Simulation summary

At the GFN1-xTB (tight binding) level, an ultrathin sheet of Nb<sub>2</sub>SSe<sub>3</sub> shows a density of states within about 0.2 eV of the Fermi level of 1.476 states/eV per atom.
At the SCAN level, MgCd2ZnO4 (space group P3m1) (remark: doubtful: it includes the strain energy of another functional's geometry) shows a formation energy of -1.69 eV per atom.
According to r2SCAN meta-GGA, Ti<sub>6</sub>SnSb (space group P-6m2) (at 7.5 GPa) has a lattice constant a of 5.771 Å, a lattice constant c of 4.666 Å, a density of 6.510 g/cm³, a mean distance to the nearest neighbour of 2.850 Å and a mean distance from the Sn site to its 12 nearest neighbours of 2.886 Å.
At the SCAN level, SnGe (space group Fmmm) (+3.6% shear strain between [100] and [010]) shows a density of states within about 0.2 eV of the Fermi level of 0.380 states/eV per atom and a mean Fermi velocity of 9.021 10⁵ m/s.
According to r2SCAN meta-GGA, MgZnO<sub>2</sub> (space group Fd-3m) has a volume of 9.5 Å³ per atom.
According to r2SCAN meta-GGA, NbTiSe<sub>3</sub>Te (space group P3m1) (biaxially strained by +0.75% in the (0001) plane) (remark: doubtful: the average over energy may be far from the value at the Fermi level itself, and can even change the other way) has a density of states within about 0.2 eV of the Fermi level of 0.838 states/eV per atom.
At the DFT (PBE) level, GaBiO4 (space group P3121) shows an electron effective mass of 0.40 electron masses.
According to DFT (PBEsol), Mn<sub>2</sub>STe (space group R-3m) (remark: not the ground state) has a density of states within about 0.2 eV of the Fermi level of 0.609 states/eV per atom, a mean Fermi velocity of 4.066 10⁵ m/s, a spin polarisation near the Fermi level of -21.07 % and a largest spin moment on one atom of 3.795 μB.